r2SCAN gives CrTiTe4 (C2/m) (remark: the magnetic order is undecided) a largest atomic moment of 2.98 μB, a magnetisation of 0.18 T, a size of the spin polarisation at Fermi level of 34 % and a lead of parallel spins over the best other order of 0.0 meV per magnetic atom. r2SCAN predicts that HfSbTe (Immm) has an energy to give off solid Sb of 0.15 eV per Sb atom.